[r2SCAN meta-GGA] NbRu–amorphous Al2O3 interface (remark: a learned potential made the glass; this method failed a lab check: effective work function on HfO₂): WF_eff = 4.091 eV
[r2SCAN meta-GGA] largely disordered Pd3Lu–amorphous Al2O3 interface, with 7 interfacial O atoms per nm² (remark: a learned potential made the glass; this method failed its lab check): WF_eff = 5.283 eV
[r2SCAN meta-GGA] CoMg–amorphous ZrO2 interface (remark: a learned potential made the glass; this method failed a lab check: effective work function on HfO₂): WF_eff = 3.576 eV
[r2SCAN meta-GGA] crystalline Ta3YN4 on amorphous ZrO2 (remark: a learned potential made the glass; this method failed its lab check): WF_eff = 3.744 eV
[r2SCAN meta-GGA] Ir3Hf–amorphous Al2O3 interface (remark: a learned potential made the glass; this method failed a lab check: effective work function on HfO₂): WF_eff = 4.604 eV
[r2SCAN meta-GGA] crystalline MoAlN2–amorphous HfSiO4 interface, with 2 interfacial O atoms per nm² (remark: a learned potential made the glass; this method failed its lab check): WF_eff = 4.454 eV
[r2SCAN meta-GGA] AlSn on amorphous ZrO2 (remark: a learned potential made the glass; this method failed a lab check: effective work function on HfO₂): WF_eff = 3.720 eV
[r2SCAN meta-GGA] NbSb–amorphous Al2O3 interface (remark: a learned potential made the glass; this method failed a lab check: effective work function on HfO₂): WF_eff = 4.490 eV
[r2SCAN meta-GGA] crystalline AgW on amorphous Al2O3 (remark: a learned potential made the glass; this method failed its lab check): WF_eff = 3.974 eV
[r2SCAN meta-GGA] largely disordered Zr3Zn–amorphous HfO2 interface (remark: a learned potential made the glass; this method failed its lab check): WF_eff = 3.588 eV
[r2SCAN meta-GGA] Ag3Y–amorphous SiO2 interface (remark: a learned potential made the glass): WF_eff = 3.585 eV, vacuum work function of the electrode cleaved from the insulator = 3.315 eV, unrelaxed work of separation = 1.227 J m-2
[r2SCAN meta-GGA] crystalline Ta3Be–amorphous HfO2 interface (remark: a learned potential made the glass; this method failed its lab check): WF_eff = 3.707 eV
[r2SCAN meta-GGA] largely disordered Zr3Sr–amorphous Al2O3 interface, with 2 interfacial O atoms per nm² (remark: a learned potential made the glass; this method failed its lab check): WF_eff = 3.296 eV
[r2SCAN meta-GGA] PdW–amorphous ZrO2 interface (remark: a learned potential made the glass; this method failed a lab check: effective work function on HfO₂): WF_eff = 4.263 eV
[r2SCAN meta-GGA] crystalline Zr–amorphous HfO2 interface, with 7 interfacial O atoms per nm² (remark: a learned potential made the glass; this method failed its lab check): WF_eff = 3.557 eV
[r2SCAN meta-GGA] crystalline W3TaC4–amorphous HfO2 interface (remark: a learned potential made the glass; this method failed its lab check): WF_eff = 4.000 eV
[r2SCAN meta-GGA] Zr3Rh–amorphous ZrO2 interface (remark: a learned potential made the glass; this method failed a lab check: effective work function on HfO₂): WF_eff = 3.760 eV
[r2SCAN meta-GGA] Ni3Mo on amorphous HfO2 (remark: a learned potential made the glass; this method failed a lab check: effective work function on HfO₂): WF_eff = 4.280 eV
[r2SCAN meta-GGA] largely disordered Zn3Os–amorphous HfO2 interface, with 4.5 interfacial O atoms per nm² (remark: a learned potential made the glass; this method failed its lab check): WF_eff = 4.530 eV
[r2SCAN meta-GGA] BiHf–amorphous ZrO2 interface (remark: a learned potential made the glass; this method failed a lab check: effective work function on HfO₂): WF_eff = 3.655 eV
[r2SCAN meta-GGA] crystalline W3TiN4 on amorphous HfO2 with 4.5 O/nm² between them (remark: a learned potential made the glass; this method failed its lab check): WF_eff = 4.780 eV
[r2SCAN meta-GGA] largely disordered BeMo–amorphous HfO2 interface, with 4.5 interfacial O atoms per nm² (remark: a learned potential made the glass; this method failed its lab check): WF_eff = 4.022 eV
[r2SCAN meta-GGA] crystalline Ag3Mo on amorphous HfO2 with 4.5 O/nm² between them (remark: a learned potential made the glass; this method failed its lab check): WF_eff = 5.035 eV
[r2SCAN meta-GGA] LuTa–amorphous Al2O3 interface (remark: a learned potential made the glass; this method failed a lab check: effective work function on HfO₂): WF_eff = 3.565 eV
[r2SCAN meta-GGA] V3Al–amorphous HfO2 interface (remark: a learned potential made the glass; this method failed a lab check: effective work function on HfO₂): WF_eff = 3.706 eV
[r2SCAN meta-GGA] crystalline Hf3ZrN4–amorphous Al2O3 interface (remark: a learned potential made the glass; this method failed its lab check): WF_eff = 5.342 eV
[r2SCAN meta-GGA] largely disordered Sc–amorphous HfO2 interface, with 4.5 interfacial O atoms per nm² (remark: a learned potential made the glass; this method failed its lab check): WF_eff = 3.420 eV
[r2SCAN meta-GGA] Fe3Re–amorphous ZrO2 interface (remark: a learned potential made the glass; this method failed a lab check: effective work function on HfO₂): WF_eff = 4.276 eV
[r2SCAN meta-GGA] crystalline Ta3YN4–amorphous HfO2 interface, with 7 interfacial O atoms per nm² (remark: a learned potential made the glass; this method failed its lab check): WF_eff = 4.309 eV
[r2SCAN meta-GGA] largely disordered LaPd–amorphous HfSiO4 interface, with 2 interfacial O atoms per nm² (remark: a learned potential made the glass; this method failed its lab check): WF_eff = 3.655 eV
[r2SCAN meta-GGA] crystalline V3HfN4–amorphous HfO2 interface (remark: a learned potential made the glass; this method failed its lab check): WF_eff = 3.820 eV
[r2SCAN meta-GGA] Mo3Si on amorphous ZrO2 (remark: a learned potential made the glass; this method failed a lab check: effective work function on HfO₂): WF_eff = 4.167 eV